Simulation summary

orthorhombic Ho2TiO5; DFT-r2SCAN (remark: without LO-TO splitting); highest phonon wavenumber at q = 0 (without LO–TO splitting) 864 cm⁻¹
Li2TaSbO6 (R3); DFT-r2SCAN (remark: without LO-TO splitting); highest phonon wavenumber at q = 0 (without LO–TO splitting) 864 cm⁻¹
CsAuO (I4/mmm); DFT-r2SCAN (remark: without LO-TO splitting); highest phonon wavenumber at q = 0 (without LO–TO splitting) 543 cm⁻¹
stannite Cu2HgGeS4 (I-42m); DFT-r2SCAN (remark: without LO-TO splitting); highest phonon wavenumber at q = 0 (without LO–TO splitting) 373 cm⁻¹
LuBi2S4Cl (C2/m); DFT-r2SCAN (remark: without LO-TO splitting); highest phonon wavenumber at q = 0 (without LO–TO splitting) 307 cm⁻¹
antiperovskite Mg3BiN; r2SCAN+rVV10 (remark: without LO-TO splitting); highest phonon wavenumber at q = 0 (without LO–TO splitting) 427 cm⁻¹
half-Heusler TiRhSb (F-43m); r2SCAN+rVV10 (remark: without LO-TO splitting); highest phonon wavenumber at q = 0 (without LO–TO splitting) 235 cm⁻¹
NaAlSiO4 (Pc); r2SCAN+rVV10 (remark: without LO-TO splitting); highest phonon wavenumber at q = 0 (without LO–TO splitting) 1070 cm⁻¹
Ti(SCN)2Cl2 (P-1); r2SCAN+D4 (remark: without LO-TO splitting); highest phonon wavenumber at q = 0 (without LO–TO splitting) 2146 cm⁻¹
Na2ZnTe2 (Ibam); r2SCAN+rVV10 (remark: without LO-TO splitting); highest phonon wavenumber at q = 0 (without LO–TO splitting) 196 cm⁻¹
CdCN2 (R-3m); r2SCAN+D4 (remark: without LO-TO splitting); highest phonon wavenumber at q = 0 (without LO–TO splitting) 2054 cm⁻¹
Sr3Hf3O6(BO3)2 (P-62m); DFT-r2SCAN (remark: without LO-TO splitting); highest phonon wavenumber at q = 0 (without LO–TO splitting) 1378 cm⁻¹
KLaSiS4 (P21); DFT-r2SCAN (remark: without LO-TO splitting); highest phonon wavenumber at q = 0 (without LO–TO splitting) 559 cm⁻¹
vanadium dioxyfluoride (Cc); r2SCAN+rVV10 (remark: without LO-TO splitting); highest phonon wavenumber at q = 0 (without LO–TO splitting) 1042 cm⁻¹
Ti2O3S (C2); DFT-r2SCAN (remark: without LO-TO splitting); highest phonon wavenumber at q = 0 (without LO–TO splitting) 1027 cm⁻¹
Rb2ZrAs2 (I-42d); r2SCAN+rVV10 (remark: without LO-TO splitting); highest phonon wavenumber at q = 0 (without LO–TO splitting) 251 cm⁻¹
Cs2TlBiCl6 (Fm-3m); r2SCAN+rVV10 (remark: without LO-TO splitting); highest phonon wavenumber at q = 0 (without LO–TO splitting) 277 cm⁻¹
K2Na(BF4)3 (P2_13); r2SCAN+rVV10 (remark: without LO-TO splitting); highest phonon wavenumber at q = 0 (without LO–TO splitting) 1149 cm⁻¹
KSr2NF2 (P-3m1); r2SCAN+rVV10 (remark: without LO-TO splitting); highest phonon wavenumber at q = 0 (without LO–TO splitting) 465 cm⁻¹
SrZrN2 (R-3m); DFT-r2SCAN (remark: without LO-TO splitting); highest phonon wavenumber at q = 0 (without LO–TO splitting) 598 cm⁻¹
ZnNbOCl4 (Cm); r2SCAN+rVV10 (remark: without LO-TO splitting); highest phonon wavenumber at q = 0 (without LO–TO splitting) 390 cm⁻¹
rubidium hexafluorozirconate (P-3m1); r2SCAN+rVV10 (remark: without LO-TO splitting); highest phonon wavenumber at q = 0 (without LO–TO splitting) 582 cm⁻¹
Ca5MgP4 (P2_1/m); r2SCAN+rVV10 (remark: without LO-TO splitting); highest phonon wavenumber at q = 0 (without LO–TO splitting) 369 cm⁻¹
Ho2MgTiO6 (P2_1/m); DFT-PBEsol (remark: without LO-TO splitting); highest phonon wavenumber at q = 0 (without LO–TO splitting) 709 cm⁻¹
CsKSe3 (Cmc2_1); r2SCAN+rVV10 (remark: without LO-TO splitting); highest phonon wavenumber at q = 0 (without LO–TO splitting) 257 cm⁻¹
RbScO2 (P6_3/mmc); DFT-r2SCAN (remark: without LO-TO splitting); highest phonon wavenumber at q = 0 (without LO–TO splitting) 601 cm⁻¹
BaSrO2 (R-3m); DFT-r2SCAN (remark: without LO-TO splitting); highest phonon wavenumber at q = 0 (without LO–TO splitting) 411 cm⁻¹
CaCd2Sb2 (P-3m1); r2SCAN+rVV10 (remark: without LO-TO splitting); highest phonon wavenumber at q = 0 (without LO–TO splitting) 171 cm⁻¹
PaO(IO4) (Pna2_1); DFT-r2SCAN (remark: without LO-TO splitting); highest phonon wavenumber at q = 0 (without LO–TO splitting) 801 cm⁻¹
dolomite-type barium titanium borate; DFT-r2SCAN (remark: without LO-TO splitting); highest phonon wavenumber at q = 0 (without LO–TO splitting) 1233 cm⁻¹
Li3Sn3AsP2 (P31m); DFT-r2SCAN (remark: without LO-TO splitting); highest phonon wavenumber at q = 0 (without LO–TO splitting) 302 cm⁻¹
Cu2Al2Se3S (C2); DFT-r2SCAN (remark: without LO-TO splitting); highest phonon wavenumber at q = 0 (without LO–TO splitting) 411 cm⁻¹